Calculated properties

At the r2SCAN meta-GGA level, Al9Nb2Ti (Fmmm) (P = 5 GPa) (remark: without LO-TO splitting) shows a highest zone-center phonon frequency of 407 cm⁻¹.